DFT results

## tetragonal CuInSiS<sub>4</sub> in I-4
r2SCAN meta-GGA results
bulk modulus B<sub>0</sub>: 47 GPa

## cubic Ca<sub>6</sub>HfO<sub>8</sub> in Fm-3m
Boltzmann equation in the hybrid HSE06 results
wave-like tunneling fraction of κ<sub>L</sub> at 600 K from the Boltzmann transport equation with HSE06: 14.59 %
lattice thermal conductivity anisotropy ratio κ<sub>max</sub>/κ<sub>min</sub> at 600 K (BTE, HSE06): 1.00
κ<sub>L</sub> along the lowest-κ direction at 600 K (HSE06, BTE): 3.43 W/m·K
avg. phonon linewidth/frequency (600 K, BTE, HSE06): 4.59 %
directionally averaged HSE06 κ<sub>L</sub> at 600 K: 3.43 W/m·K

## Ca2Mn3O8 in C2/m
Boltzmann equation in r²SCAN+U results
wave-like tunneling fraction of the lattice thermal conductivity at room temperature from the Boltzmann transport equation with r2SCAN+U: 2.00 %
mean relative phonon linewidth at room temperature (BTE, r2SCAN+U): 0.80 %

## tetragonal GaOF in P4<sub>1</sub>2<sub>1</sub>2, (302) facet
r2SCAN meta-GGA results
surface energy σ: 0.9 J/m^2

## tetragonal CaSc<sub>4</sub>Au<sub>5</sub> in P4/mmm
r2SCAN meta-GGA results
average volume per atom: 20 A^3/atom

## rhombohedral Fe<sub>7</sub>Co in R-3m, (10-11) facet
r2SCAN meta-GGA results
surface energy σ: 2.7 J/m^2

## calcio-olivine (dicalcium silicate)
r2SCAN meta-GGA results
electronic dielectric constant: 2.82
minimum optical vibrational frequency: 77 cm⁻¹
highest zone-centre phonon wavenumber with the longitudinal-optical (LO) correction: 1013 cm⁻¹
inverse effective dielectric constant (1/ε<sub>∞</sub> − 1/ε_0): 0.223

## rhombohedral ScFe<sub>6</sub>Ge<sub>4</sub> in R-3m
r2SCAN meta-GGA results
magnetic moment per atom: 0.0 μB/atom

## YGG (yttrium gallium garnet)
r²SCAN, without spin-orbit coupling, over all directions results
electron effective mass: 0.35 mₑ

## tetragonal zinc diselenide in P-42<sub>1</sub>m
r²SCAN+rVV10 results
ρ<sub>calc</sub>: 5.14 g cm⁻³
energy above the convex hull of competing phases: 100 meV per atom
cohesive energy of the solid: 2.81 eV atom⁻¹

## hexagonal dihafnium sulfide in P6<sub>3</sub>/mmc
optB86b-vdW results
average volume per atom: 19 A^3/atom

## hexagonal TbGa<sub>3</sub> in P6<sub>3</sub>/mmc
isotropic Eliashberg theory in r²SCAN results
r2SCAN-based isotropic Migdal–Eliashberg critical temperature corrected for spin-orbit interaction where applicable: 0.0 K

## hexagonal dinickel silicide
r2SCAN meta-GGA results
bulk modulus B<sub>0</sub>: 228 GPa
experimental value: Ni2Si (orthorhombic Pbnm, Pnma): bulk modulus 147 GPa (x-ray diffraction)

## rhombohedral Sc<sub>3</sub>AlO<sub>6</sub> in R-3, temperature: 300
HSE06 hybrid DFT results
HSE06 lattice thermal conductivity κ<sub>lat</sub> in the c direction at room temperature from the phonon Boltzmann equation: 15.87 W/m·K

## α-ThSi2-type lanthanum digermanide in I4<sub>1</sub>/amd
r2SCAN meta-GGA results
hardening of the highest Raman-active phonon for 1% linear compression: 7.41 cm⁻¹

## HfTa2P in Cmcm
r2SCAN meta-GGA results
bulk modulus B<sub>0</sub>: 198 GPa

## monoclinic KTa<sub>2</sub>Te<sub>4</sub> in C2/m
r²SCAN+rVV10 results
ρ<sub>calc</sub>: 7.32 g cm⁻³
energy above the convex hull of competing phases: 7 meV per atom
cohesive energy of the solid: 4.51 eV atom⁻¹
electronic DOS g(E<sub>F</sub>): 0.48 per eV per atom

## HoMnAl in Imma
r2SCAN meta-GGA results
formation enthalpy: -0.4 eV atom⁻¹

## Sr3Ga2P4 in C2/c
r2SCAN meta-GGA results
formation enthalpy: -1.1 eV atom⁻¹

## LaCCl in C2/m
r2SCAN meta-GGA results
ω<sub>max</sub>(Γ) without LO-TO splitting: 1489 cm⁻¹

## In2CTe in I-42d
r2SCAN meta-GGA results
bulk modulus B<sub>0</sub>: 71 GPa

## YAlTe3 in Ama2, (010) surface
r2SCAN meta-GGA results
surface energy σ: 0.0 J/m^2

## B2 thallium chloride
PBE0 results
electronic dielectric constant: 4.60
lowest optical phonon frequency at Γ: 27 cm⁻¹
highest zone-centre phonon wavenumber with the longitudinal-optical (LO) correction: 156 cm⁻¹
experimental value: electronic permittivity 5.19

## tetragonal PbAl<sub>2</sub>S<sub>4</sub> in I422
r2SCAN meta-GGA results
ρ<sub>calc</sub>: 3.96 g cm⁻³
energy above the convex hull of competing phases: 31 meV per atom
cohesive energy of the solid: 4.22 eV atom⁻¹
experimental value: PbAl2S4 (tetragonal): density 4.05 g/cm³ (X-ray density)

## tetragonal AgZn<sub>2</sub>GaS<sub>4</sub> in I-4, temperature: 600, bands: hse06, carriers: holes, doping: 19
perturbation theory (r²SCAN) results
AMSET input high-frequency relative permittivity: 5.9

## tetragonal ordered AgIn<sub>0.5</sub>Ga<sub>0.5</sub>Te<sub>2</sub> in I-4
HSE06 hybrid DFT results
magnetic moment per atom: 0.0 μB/atom

## Ba3Sb2P in P-62m, temperature: 600, carriers: electrons, doping: 19
r2SCAN meta-GGA results
AMSET electron mobility along the second-best axis at 600 K: 3 cm2/V·s
relative contribution of polar optical phonons to electron scattering in the pure crystal at 600 K: 89 %
Fröhlich scattering rate for electrons in the pristine material at 600 K: 151.4 per ps
AMSET carrier mobility at an n-type doping level of 10¹⁹ cm⁻³ and T = 600 K: 33 cm2/V·s
n-type electrical conductivity from AMSET at a carrier density of 10¹⁹ cm⁻³ and T = 600 K: 53 S/cm
AMSET-calculated best-axis power factor (PF) at 600 K, maximized over electron concentration: 51.8 μW/(cm K²)

## A15 V<sub>3</sub>Sb, (211) facet
r2SCAN meta-GGA results
work function: 4.0 eV

## rhombohedral aluminum carbide, temperature: 300, grain: 50, mass of: C, mass: 3.0
Boltzmann equation in r²SCAN, with C's mass set to 3 results
average lattice thermal conductivity at room temperature for a grain size of 50 nm (BTE, r2SCAN, atomic mass of one element modified): 19.31 W/m·K

## Mg2ZnTe3 in Cmc21
HSE06 hybrid DFT results
theoretical direct band gap: 2.95 eV
theoretical electronic band gap E<sub>g</sub> with SOC included: 2.66 eV
ρ<sub>calc</sub>: 4.28 g cm⁻³
energy above the convex hull of competing phases: 10 meV per atom

## rhombohedral LuZn<sub>3</sub>GaO<sub>6</sub> in R3m
r2SCAN meta-GGA results
modulus of elasticity in shear: 57 GPa
E-modulus: 153 GPa

## monoclinic MnNi<sub>3</sub>Ga in C2/c, (001) facet
r2SCAN meta-GGA results
surface energy σ: 1.7 J/m^2